DFT results

Crystal, Symmetry, System, Functional, Remark, Result, observed
MgAs₂, "Pna2₁, orthorhombic", -, r²SCAN, -, static relative permittivity 9.4, -
Hg₄ZnMgS₅Se, "Cm, monoclinic", -, PBEsol, -, volume 24.3 A^3/atom, -
CuCo₂Ti₃, "P4/mmm, tetragonal", -, PET-OMat-S (machine-learned potential), -, volume 13.6 A^3/atom, -
SnAu₂Cu₂Sc, "Imm2, orthorhombic", -, PBEsol, doubtful: the cell and its end members may not have kept one structure, mixing energy relative to ScCu₄Sn and ScAu₄Sn in the F-43m structure -43.29 meV/atom, -
YRb₃I₆, "R-3, rhombohedral", -, PBEsol, -, ΔH_f -1.65 eV per atom, -
Cu₃Pt₂Sr, "P6/mmm, hexagonal", -, SevenNet-l3i5 (machine-learned potential), -, bulk modulus B_0 111 GPa, -
Al₅N₄P, "Imm2, orthorhombic", -, r²SCAN, without LO-TO splitting, highest Γ-point phonon frequency 781 1/cm, -
WNb₃O₈, "Pm-3m, cubic", +2.4% axial strain along [111] at fixed cross-section, LDA, -, DOS near E_F (about ±0.4 eV) 1.044 states/eV per atom; energy difference ΔE with respect to the unstrained lattice 6.517 meV/atom; uniaxial normal stress (compression negative) 8.917 GPa, -
AlRh₄Mg₂Si, "P4/mmm, tetragonal", -, PBEsol+DMFT, -, long-time d-shell moment in the paramagnet (maximum over sites) 0.033 μ_B; largest instantaneous d-shell magnetic moment 1.077 μ_B; effective mass enhancement 1.087, -
Cu₄NbMg, "F-43m, cubic", lattice fixed to that of MgZrCu₄, LDA, -, computed bandgap 0.00 eV, -
LaNa₂RbI₆, "R3, rhombohedral", -, SevenNet-l3i5+D3(BJ) (machine-learned potential), -, ΔH_f -1.67 eV per atom, -
InVF₃, "Pm-3m, cubic", (111) plane strained biaxially by -2%, PBEsol+DMFT, -, long-time d-shell moment in the paramagnet (maximum over sites) 2.950 μ_B; largest instantaneous d-shell magnetic moment 2.990 μ_B, -
Al₂Au₃PdZr₂, "P3m1, trigonal", -, PBEsol, -, ΔH_f -0.68 eV per atom, -
Tl₄O₄ClFI₂, "Fmm2, orthorhombic", -, rVV10, -, computed bandgap 0.00 eV, -
Ga₃InAsSb₃, "Cm, monoclinic", -, HSE06, -, volume 23.3 A^3/atom, -
AlB2-type titanium diboride, "P6/mmm, hexagonal", -, r²SCAN+SOC, doubtful, free-carrier plasma energy in the c direction 3.514 eV, -
AgPd, "P-6m2, hexagonal", -, HSE06, -, computed bandgap 0.00 eV, -
Al₂PAs, "P-4m2, tetragonal", (110) plane strained biaxially by -2%, r²SCAN0, -, computed min. direct gap 2.869 eV, -
Sc3Ga, Pm-3m, -, HSE06, without LO-TO splitting, highest Γ-point phonon frequency 266 1/cm, -
InCu₂Pt, "I-4m2, tetragonal", -, HSEsol+SOC, -, DOS near E_F (about ±0.2 eV) 0.263 states/eV per atom; average Fermi velocity 10.02 10⁵ m/s, -
Co₂PtSi₂, "P4/mbm, tetragonal", -, r²SCAN, -, ΔH_f -0.40 eV per atom, -
zinc-blende MgSe, F-43m, "+1.6% biaxial strain in the (001) plane, other dimensions held", r²SCAN, -, energy difference ΔE with respect to the unstrained lattice 4.283 meV/atom; average in-plane stress (σ_xx + σ_yy)/2 (tensile > 0) 1.620 GPa, -
Al₂Se₅, "C2/m, monoclinic", [010] axis strained uniaxially by -1%, HSE06+D3(BJ), -, energy difference ΔE with respect to the unstrained lattice 0.758 meV/atom; uniaxial normal stress (compression negative) -1.059 GPa, -
Cr₃Ta₄, "P6/mmm, hexagonal", -, AM05, -, volume 15.0 A^3/atom, -
WNbCSn, "P-6m2, hexagonal", -, rev-vdW-DF2, -, computed bandgap 0.00 eV, -
NiIrBa₂O₆, "Fm-3m, cubic", (001) plane strained biaxially by +1%, r²SCAN, without LO-TO splitting, highest Γ-point phonon frequency 701 1/cm, -
SnMgTe₂, "R-3m, rhombohedral", pressurized to 0.5 GPa, r²SCAN, -, relative volume change -1.043 %, -
La4Se3SAt4, Cm, -, rVV10, -, bulk modulus B_0 26 GPa, -
GaAl5As6, C222, -, vdW-DF2, -, computed min. direct gap 1.669 eV, -
hexagonal vanadium disilicide, -, -, LDA+SOC, -, DOS near E_F (about ±0.2 eV) 0.583 states/eV per atom, -
MnF3, R-3c, on the lattice of CoF3, r²SCAN+rVV10, -, maximum local spin moment 3.547 μ_B, "unstrained MnF3 (monoclinic, C2/c): ordered moment 4 μB (for Mn, 4.2 K)"
Al₂Ag₂La, "I4/mmm, tetragonal", [110] axis strained uniaxially by +1%, HSE06, -, DOS near E_F (about ±0.2 eV) 0.443 states/eV per atom; energy difference ΔE with respect to the unstrained lattice 0.535 meV/atom; uniaxial normal stress (compression negative) 0.793 GPa, -